crystal  symmetry  case  functional  remark  result
gas-phase DEA reaction WOF4(AsH3) + e⁻ → WOF3(AsH3) + F⁻  -  -  r²SCAN-D4//ωB97X-D3(BJ)  not checked against measurements  0 K thermochemical threshold energy 2.12 eV
gaseous CH3C(O)NCH2  -  10 Pa in 100 Pa N2  unimolecular rate theory on r²SCAN-D4//PBE0-D3(BJ)  the same calculation in ωB97M-V missed its lab check on main-group rates; faster routes may be missing  decadic logarithm of the maximum total rate coefficient for single-step unimolecular decomposition in s⁻¹ at 100 °C -15.6; decadic logarithm of the maximum total rate coefficient for single-step unimolecular decomposition in s⁻¹ at 200 °C -8.6; decadic logarithm of the maximum total rate coefficient for single-step unimolecular decomposition in s⁻¹ at 300 °C -4.3; decadic logarithm of the maximum total rate coefficient for single-step unimolecular decomposition in s⁻¹ at 400 °C -1.5; temperature at which the upper bound on the total single-step unimolecular decomposition rate constant reaches 0.01 s⁻¹ 380 °C
α-cristobalite SiO2(101) with 4.9 Q³ silanols/nm²  -  C atom (in C7H12HfNS; bonded to H, 2 C and Hf; one of 5 alike) of the adsorbed product of the step O-Hf(C5H5)(NMe2)2* + H2S → O-Hf(C5H5)(NMe2)(SH)* + HNMe2 (earlier: HfCp(NMe2)3 binds at O-H and loses NMe2 as HNMe2), 0.61 nm⁻² coverage  HSE06 ΔSCF on r²SCAN+rVV10 geometries  its lab check passed, but had no case like this; the product may have lower forms  C 1s core ionization energy (relative to the vacuum level of the surface with no adsorbate, calibrated using one experimental peak) 290.47 eV
the aqueous cleavage of the Si-O bond of Si(CH3)-O at a corner of the cage Si4O6, whose other corners bear H (a cluster model of a low-k organosilicate) by HF  -  3 further explicit waters, etchant at 1 mol/L, associative path  ωB97M-V/SMD//B3LYP-D4  this method missed its lab check; in ωB97M-V/SMD it lies below a neighboring minimum, so is no barrier from that side  Gibbs free energy of TS2 (Si–O bond cleavage with 2 H transfers) relative to the separated reactants at 25 °C 49.4 kJ/mol
prereaction complex for gas-phase formation of SiHCl2NHNH2 and H2 from SiH2Cl2 and N2H4 by protonolysis  -  multiplicity = 1  r²SCAN-D4//ωB97X-D3(BJ)  not checked against measurements  relative enthalpy at 298 K (vs. separated reactants) -27.6 kJ/mol
CCO adsorbed on O-precovered Mo(110) with 10.7 O atoms per nm²  -  1.12 nm² of surface per periodic cell  r²SCAN+rVV10//rev-vdW-DF2  the same calculation in rev-vdW-DF2 missed its lab check on clean surfaces; the layer has a lower arrangement that the search missed  E_f [CH4(g)/H2O(g)/H2(g) reference] 2.54 eV; ΔΔE_ads vs. clean surface (positive = weaker binding) 0.32 eV
hydroxylated α-Al2O3(0001), with 15.3 bridging OH per nm²  -  O atom (in C3H8AlO2; bonded to C and Al; accepting an H bond from O) of the adsorbed product of the step O-AlMe(OiPr)* + H2O → O-Al(OH)(OiPr)* + CH4 (earlier: AlMe2(OiPr) monomer binds at O-H and loses Me as CH4), coverage 0.73 per nm²  PBEsol ΔSCF on r²SCAN+rVV10 geometries  its lab check passed, but had no case like this; the product may have lower forms  O 1s core ionization energy (relative to the vacuum level of the surface with no adsorbate, calibrated using one experimental peak) 535.03 eV; oxygen 1s core-electron binding energy shift (ΔCEBE) from the same level in the substrate 0.69 eV
melt-quenched amorphous InGaZnO4 (quench rate 270 K/ps)  -  In atom (neighbours O at 2.10, 2.17, 2.20, 2.23, 2.24 and 2.32 Å; nearest metal Zn at 2.96 Å; 2.81 Å from the defect) at interstitial H (charge +1; as a hydroxyl; nearest metals Zn at 2.4 Å, Zn at 2.5 Å, Ga at 2.6 Å, In at 2.8 Å and Zn at 2.8 Å)  LAK on r²SCAN geometries  such values missed their lab check, which had only other elements; a learned potential made the glass; includes a lasting rearrangement of the glass; the sign means little, as η is near 1  C_Q(¹¹⁵In) -226 MHz; η (EFG) 0.91
gas-phase reaction CH2C(OH)CHCO → CH2C(CH)OH + CO  -  -  RPBE//PBE0-D3(BJ)  not checked against measurements; a species has a lower, rearranged form  ΔHr(T = 298 K) 284.9 kJ/mol
unsupported (110) nanosheet comprising 8 cationic layers of orthorhombic Pca21-HfO2  -  P ∥ c, 1 HCl(ads) per face, 36 Å² cell  LDA on r²SCAN+rVV10 geometries  not checked against measurements  surface energy σ (mean of both faces, relative to the crystal and free HCl at 0 K) 0.64 J/m^2; formation energy relative to monoclinic P21/c bulk and gas-phase HCl at 0 K 232.0 meV per cation; relative energy of the parent bulk polymorph, referenced to bulk monoclinic P21/c 48.6 meV per cation; integral adsorption energy per HCl, starting from the uncovered film (negative for exothermic uptake) -2.798 eV
aqueous equilibrium [Zr(OH)2(H2O)6]²⁺ + Cl⁻ + H⁺ ⇌ [ZrCl(OH)(H2O)6]²⁺ + H2O  -  -  ωB97M-V/SMD//B3LYP-D4 with 12 explicit outer waters  not checked against measurements, and ωB97M-V/SMD's mean absolute error on binding constants is 1.8 log units  log_10 K (25 °C) -1.2; ΔrG° at 25 °C 6.8 kJ/mol
(001)-oriented polar orthorhombic Hf0.5Zr0.5O2 (space group Pca2_1) between short-circuited (110)-oriented tungsten electrodes  -  8 cation planes thick, ordered alloy, bcc W strained to fit the film, abrupt single-domain model, polarization counted from cubic fluorite, with 1/2 O removed and 1/2 N added for each outermost cation at its top interface, polarized away from the top interface  PBEsol with a finer k-mesh on r²SCAN+rVV10 geometries  not checked against measurements; includes any change in the interface's reconstruction  energy change from the stoichiometric interface (relative to O2 and N2 at 0 K, uncorrected) 1.82 eV per O replaced
a 2-atom Pt cluster on Si(111), with one H on each top Si atom  -  lowest form found, including any reaction with the surface  rev-vdW-DF2  the same calculation in r2SCAN+rVV10 missed its lab check; it reacts with the surface, and a lower structure may well be missing; the program warned about an electronic state  average binding energy per atom of the supported cluster, free-atom reference (positive = bound) 4.78 eV
the aqueous conversion of [Mn(C2H2N3)(H2O)5]⁺ (octahedral, sextet, ligand bound by 1 ring N) to [Mn(C2H2N3)(H2O)4]⁺ (trigonal bipyramidal, sextet, ligand bound by 1 ring N)  -  balanced by liquid water; ligand, in any protonation state: 1,2,4-triazole  ωB97M-V/SMD//B3LYP-D4 with no outer waters  not checked against measurements  change in standard Gibbs free energy at 25 °C 12.2 kJ/mol
surface step SiI3OC(CH3)(CHC(CH3)(O))* → acac* + SiI3* on the Ni/Si-terminated NiSi(111) surface  -  acac: acetylacetonate  RPBE//rev-vdW-DF2  a lower, chelated state may have been missed; only an estimate, as no saddle converged  activation barrier relative to the adsorbed reactant 0.76 eV
orthorhombic Ni2Ge  -  r2SCAN-relaxed structure, b < a < c  HSE06 + Boltzmann transport with a constant mean free path  the same calculation in r2SCAN missed its lab check; the mean Hall coefficient's sign depends on the scattering that is assumed  ordinary Hall coefficient R0 at 295 K in a weak field parallel to a (negative for electron-like carriers) -0.287 ×10⁻¹⁰ m³/C; weak-field ordinary Hall coefficient at 295 K with the magnetic field along the b axis -2.27 ×10⁻¹⁰ m³/C; low-field ordinary Hall coeff. (295 K, B ∥ c, n-type negative) -0.584 ×10⁻¹⁰ m³/C; ordinary Hall coefficient R0 in the weak-field limit at 295 K, averaged over directions (negative for electron-like carriers) -1.05 ×10⁻¹⁰ m³/C
single P atom bound to the Al termination of γ-TiAl(110)  -  -  r²SCAN+rVV10//rev-vdW-DF2  the same calculation in rev-vdW-DF2 missed its lab check; the slab's lower magnetic state isn't used  formation energy referenced to gas-phase PH3 and H2 -1.53 eV
RuAl(110)/w-AlN(0001)/RuAl(110) heterostructure under short-circuit boundary conditions  -  8 cation planes thick, CsCl-type RuAl strained to fit the film, abrupt single-domain model, at the interface that the polarization points toward  r²SCAN+rVV10  not checked against measurements; the electrode is strained by up to 6.2%; an electrode reconstructed  height of the first electrode layer above the film's outermost cations 2.42 Å; first-layer buckling of the electrode 0.45 Å; areal Bader charge density of the nearer half of the electrode -5.00 e/nm²; average Bader charge per N atom in the film's outermost N layer -2.38 e; maximum height of the film's N atoms above its outermost cation plane -0.50 Å
a free-standing (100) film of 6 cation layers cut from polar orthorhombic (Pca21) Hf0.5Zr0.5O2  -  polar axis c, Hf and Zr in alternate planes, 1×2 cell, bare, doped with 1 La for Hf and 1 interstitial H per 51 Å² cell, dopants in the second cation layer at the face with the lower vacuum level before doping  r²SCAN+rVV10  not checked against measurements; includes a move of the H to the surface  average effective coordination number of La 6.7; average length of the bonds formed by lanthanum 2.378 Å; mean Bader charge qB of lanthanum 2.16 e; d_min(La–H) 5.00 Å; avg. bond-vector change (far from dopants) 0.02 Å
model W native-oxide surface (amorphous WO3, 4.1 OH sites/nm²) with respect to amorphous SiO2 (4.1 OH sites/nm²)  -  initial uptake of bis(cyclopentadienyl)dihydridomolybdenum with no inhibitor, P_prec = 10 Pa  transition-state theory on HSE06-D3(BJ)//r²SCAN+rVV10 (no better than guessing on published processes)  r2SCAN+rVV10 missed its lab check on sticking probabilities; first steps on ideal surfaces, not a film's selectivity; one patch of a glass that a learned potential made; the limits are for a further step that takes 1 s or no time; the slab has a lower form; this approach missed its lab check on selectivity; uptake on SiO2 may be too high  lower bound on log₁₀(r_W,ox/r_SiO2) for oxidized W at 150 °C -7.0; lower bound on log₁₀(r_W,ox/r_SiO2) for oxidized W at 250 °C -0.4; log10 of the oxidized-W/SiO2 uptake rate ratio, upper limit, at 150 °C 8.0; log10 of the oxidized-W/SiO2 uptake rate ratio, upper limit, at 250 °C 1.7
gaseous SiH3(SH)  -  -  PBE0-D3(BJ)  -  Si-H bond length (central atom to ligand) 1.481 Å; Si-S bond length (central atom to ligand) 2.139 Å; q(Si) of the central atom, IAO 0.58 e; q(Si) of the central atom from Bader analysis 2.69 e
bare Cu(111)  -  reaction Hf(NO3)4 → HfN4O12* (with its ring open) at a full inhibitor layer of aniline (bound by aniline → C6H6N* + ½ H2; 5.4 per nm²), 1.48 nm² cell  r²SCAN+rVV10  a surface atom is drawn up, over an unknown barrier; an unconfirmed saddle; its electronic state is in doubt  Bader net atomic charge of the reacting Cu at the saddle point 0.72 e; Bader net atomic charge of the reacting N at the saddle point 0.69 e; Bader net atomic charge of the reacting O at the saddle point -0.86 e
wurtzite GaN  -  substitutional Si impurity at the Ga site complexed with F at an interstitial site, charge 0, atom: N with 1 Si at 1.83 Å, 3 Ga at 1.95 to 2.09 Å and 1 F at 2.30 Å, 1.8 Å from the defect  r²SCAN ΔSCF  such values missed their lab check  N 1s core-level shift relative to the perfect crystal 0.06 eV; initial-state component of the nitrogen 1s XPS chemical shift, referenced to the defect-free host -0.05 eV; screening contribution to the N 1s binding-energy shift with respect to the pristine crystal 0.11 eV
Pt(MeCp)(CH3)2 adsorbed on Pt(111)  -  -  rev-vdW-DF2  -  net QTAIM charge on the adsorbate 0.35 e; work function shift on adsorption at 1 adsorbate per 1.29 nm² -1.22 eV; ω_max of the adsorbate (harmonic) 3038 cm⁻¹
cubic indium aluminum arsenide In3AlAs4  P-43m  substitutional Ru impurity at the In site, ordered alloy, under the most favorable growth conditions for the defect, Δμ_Ru = -0.63 eV and Δμ_In = -0.34 eV relative to the elemental phases  r²SCAN+rVV10 with HSE06 band edges  not checked against measurements  energy of formation for net charge +1 with the electron chemical potential at the VBM 1.97 eV; energy of formation for net charge -1 with the electron chemical potential at the VBM 3.75 eV; energy of formation for net charge -2 with the electron chemical potential at the VBM 5.32 eV; defect formation enthalpy with the Fermi energy at midgap 2.49 eV
Ge(100)-2×1:H, with a single H on every dimer atom  -  reaction Ge-H* + SiH3Me → Ge-SiH2Me* + H2 (SiH3Me = methylsilane), 1.28 nm² slab cell, gas phase at 10 Pa  transition-state theory on HSE06-D3(BJ)//r²SCAN+rVV10  r2SCAN+rVV10 missed its lab check on sticking probabilities; other bonds change too  log10 of the net rate per site in s⁻¹ at 150 °C, ignoring competing reactions -15.6; log10 of the net rate per site in s⁻¹ at 250 °C, ignoring competing reactions -12.4; log10 of the net rate per site in s⁻¹ at 350 °C, ignoring competing reactions -10.2; log10 of the net rate per site in s⁻¹ at 450 °C, ignoring competing reactions -8.6
w-AlN:La with La at 16.7% of cation sites  -  (0001) growth plane, +2% biaxial strain, one quasi-random Al40La8N48 simulation cell, free of domain walls  DFT (r2SCAN)  not checked against measurements  stiffness coefficient C11 262 GPa; stiffness coefficient C12 106 GPa; stiffness coefficient C13 98 GPa; stiffness coefficient C33 279 GPa; stiffness coefficient C44 86 GPa
otherwise H-covered 4H-SiC(000-1) with bilayer steps  -  reaction Br* + H* → HBr(g) (recombinative desorption) at two neighbouring atoms of a step's edge (Si-Br and Si-H), 2.62 nm² cell  transition-state theory on RPBE//r²SCAN+rVV10  r2SCAN+rVV10 missed its lab check on barriers; a spin crossing wasn't calculated; the products lie above the transition state; the saddle may be that of another motion  log10 k (k in s⁻¹) at 1100 °C 2.8; log10 k (k in s⁻¹) at 1350 °C 4.7; log10 k (k in s⁻¹) at 1600 °C 6.2
the aqueous cleavage of the In-N bond of In(OH)2(H2O)-NHIn(OH)2(H2O) (a cluster model of InN) by HF with H3O⁺  -  3 further explicit waters, etchant at 1 mol/L, its parts already together, a path on which the metal first binds the new group  PBE0-D3(BJ)/SMD//B3LYP-D4  this method missed its lab check; the change with temperature is unreliable; the metal has fewer neighbors than in many solids, so may react far more easily than its film; the metal may hold too few waters; ωB97M-V's barriers on metals are below measured ones; forms with a further bridge, which can be much lower, were left out  per-bond log10 TST rate (rate in s⁻¹) for 1 M preassociated etchant at T = 80 °C 3.3
reaction RhO(Cp)* → RhO* + (Cp)* on Rh(211)  -  -  RPBE//rev-vdW-DF2  a bond is so stretched that an adsorbate may be little more than its pieces; the saddle has no imaginary mode on a rigid slab  activation barrier relative to the adsorbed reactant 0.16 eV
reaction Nb(CH3O)5(g) + 2 SiCl4(g) → NbSi2(s) + 5 CO(g) + 7/2 H2(g) + 8 HCl(g)  -  -  ωB97M(2) with measured sublimation enthalpies and rev-vdW-DF2's formation energy of the solid  the same calculation in ωB97M-V missed its lab check  ΔH_rxn(298 K) 12.04 eV
heavily F-doped ZnO (P6₃mc) at a doping level of 8.8×10²⁰ cm⁻³ (2.08% of O replaced)  -  periodic neutral impurities, r2SCAN lattice of the undoped host, spin-orbit coupling neglected  TASK on r²SCAN geometries  the same calculation in HSE06 missed its lab check  Fermi level relative to the valence band maximum 2.975 eV; blue shift of the absorption edge 1.026 eV; m*e,opt 0.435 m₀; bare plasma energy 1.67 eV